First-principles data

Pt2SbP3 [P2_1, #4] by the study of doping limits (r2SCAN+rVV10, against HSE06's band edges) => n-type doping limit below the conduction band minimum -1.00 eV
CsOCN [Ima2] by the study of doping limits (r2SCAN, against HSE06's band edges) => n-type doping limit below the conduction band minimum 1.56 eV, E_pin(p-type) − E_VBM 3.29 eV
HgSi6O12 [Cmc2_1, #36] by the study of doping limits (r2SCAN, against HSE06's band edges) => n-type doping limit below the conduction band minimum -0.14 eV
CaSnTe2 [P4/nmm] by the study of doping limits (r2SCAN+rVV10, against HSE06's band edges) => n-type doping limit below the conduction band minimum 0.53 eV, E_pin(p-type) − E_VBM -0.54 eV
CdZn3Sn4N8 [C2] by the study of doping limits (r2SCAN+rVV10, against HSE06's band edges) => n-type doping limit below the conduction band minimum -1.59 eV, E_pin(p-type) − E_VBM 1.38 eV
GaAlP2 [I-42d] by the study of doping limits (r2SCAN, against HSE06's band edges) => n-type doping limit below the conduction band minimum -0.53 eV, E_pin(p-type) − E_VBM -0.28 eV, larger of the n-type and p-type doping limits -0.28 eV
In2Na2SiSe6 [Cc, #9] by the study of doping limits (r2SCAN+rVV10, against HSE06's band edges) => n-type doping limit below the conduction band minimum 0.47 eV
Ti3GeO8 [C222] by the study of doping limits (r2SCAN, against HSE06's band edges) => n-type doping limit below the conduction band minimum -0.09 eV, E_pin(p-type) − E_VBM 1.77 eV
Zn4Mg2TlLiS8 [Pmn2_1, #31] by the study of doping limits (r2SCAN+rVV10, against HSE06's band edges) => n-type doping limit below the conduction band minimum 0.97 eV, E_pin(p-type) − E_VBM 1.00 eV, lower of the two doping limits, each measured into the gap from its band edge 0.97 eV
cubic magnesium silicide by the study of doping limits (r2SCAN, against HSE06's band edges) => n-type doping limit below the conduction band minimum -0.67 eV, E_pin(p-type) − E_VBM -0.31 eV, lower of the two doping limits, each measured into the gap from its band edge -0.67 eV
kesterite ZnCu2GeTe4 by the study of doping limits (r2SCAN+rVV10, against HSE06's band edges) => n-type doping limit below the conduction band minimum 0.27 eV, E_pin(p-type) − E_VBM -0.14 eV
In3CuP2Te2 [P-4m2, #115] by the study of doping limits (r2SCAN+rVV10, against HSE06's band edges) => n-type doping limit below the conduction band minimum 0.10 eV, E_pin(p-type) − E_VBM 0.06 eV
CdZn2Sn3N6 [P31m] by the study of doping limits (r2SCAN+rVV10, against HSE06's band edges) => n-type doping limit below the conduction band minimum -0.73 eV, E_pin(p-type) − E_VBM 1.41 eV
Ga2In4O9 [C2/m, #12] by the study of doping limits (r2SCAN, against HSE06's band edges) => n-type doping limit below the conduction band minimum -1.70 eV
SrP3 [C2/m] by the study of doping limits (r2SCAN, against HSE06's band edges) => n-type doping limit below the conduction band minimum -0.53 eV, E_pin(p-type) − E_VBM -1.52 eV, lower of the two doping limits, each measured into the gap from its band edge -1.52 eV
Na2GaAlSe4 [I-42m] by the study of doping limits (r2SCAN, against HSE06's band edges) => n-type doping limit below the conduction band minimum 1.56 eV